Simulation summary

crystal & space group & system & theory & calculated band gap [eV] \\
\hline
LaPtPdIn & P63mc & (10-10) facet, 8.0 Å film & HSE06 & 0.0 \\